Q: What does optB88-vdW//rev-vdW-DF2 give for CH3C(O)NCH2 adsorbed on Ru(0001) (remark: the same calculation in rev-vdW-DF2 missed its lab check)?
A: The adsorption energy ΔE_ads (exothermic negative) is -2.87 eV and the ΔE_form (ref. CH4(g), NH3(g), H2O(g), H2(g)) is 1.96 eV.

Q: What does HSE06-D3//r2SCAN+rVV10 give for TaF5 adsorbed on OH-terminated amorphous Al2O3 (7.2 OH nm⁻²) (molecularly adsorbed at 0.90 per nm²) (remark: not checked against measurements; one small patch, and a learned potential made the glass; counts from the monomer, though the vapour can be largely dimers; the surface is metastable, as it has a lower form; a bond of the surface opens)?
A: The adsorbate binding energy Eb (more negative = stronger binding) is -2.38 eV.

Q: What does RPBE-D3//r2SCAN+rVV10 give for COS on the bare p(2×2)-reconstructed Ge(100) surface with buckled dimers (molecularly adsorbed at 0.78 per nm²) (remark: the same calculation in r2SCAN+rVV10 missed its lab check)?
A: The adsorbate binding energy Eb (more negative = stronger binding) is -0.66 eV.

Task: estimate the RPA+rSE@PBEsol//r2SCAN+rVV10 result for WF6 adsorbed on OH-terminated amorphous SiO2 (4.1 OH nm⁻²) (molecularly adsorbed at 0.69 per nm²) (remark: not checked against measurements; one small patch, and a learned potential made the glass; the surface is metastable, as it has a lower form; at best metastable, as a reacted form is lower in r2SCAN+rVV10).
Answer: adsorbate binding energy Eb (more negative = stronger binding) -0.54 eV

Q: What does rev-vdW-DF2//r2SCAN+rVV10 give for acetylacetone (enol) adsorbed on amorphous HfO2 with 6.7 F per nm² (molecularly adsorbed at 0.84 per nm²) (remark: not checked against measurements; one small patch, and a learned potential made the glass; the surface is metastable, as it has a lower form)?
A: The adsorbate binding energy Eb (more negative = stronger binding) is -1.43 eV.

Q: What does r2SCAN+rVV10 give for NMe3 adsorbed on TiN(111), with a full layer of O in the places of the next N (coverage 1.08 per nm², intact) (remark: not checked against measurements; an idealized termination; a bond of the surface opens)?
A: The adsorbate binding energy Eb (more negative = stronger binding) is -1.19 eV.

Q: What does RPBE-D3//r2SCAN+rVV10 give for HF on a Si0.5Ge0.5(100) slab with Si-bound OH and Ge-bound H on each dimer, on alternating sides of the row (molecularly adsorbed at 0.82 per nm²) (remark: not checked against measurements; one random arrangement of the alloy)?
A: The adsorbate binding energy Eb (more negative = stronger binding) is -0.56 eV.

Q: What does RPBE//rev-vdW-DF2 give for adsorbed SiCl2 on Si-terminated CoSi2(111) carrying 10.8 pre-adsorbed O per nm² (1.12 nm² surface supercell) (remark: the same calculation in rev-vdW-DF2 missed its lab check on clean surfaces; the surface itself rearranges; the layer rearranges into a lower form than its reference; an adsorbed state may be short-lived; the layer has a lower arrangement that the search missed; may include a further rebuilding of the surface)?
A: The adsorption energy ΔE_ads (exothermic negative) is -0.12 eV and the ΔΔE_ads vs. clean surface (positive = weaker binding) is 1.48 eV.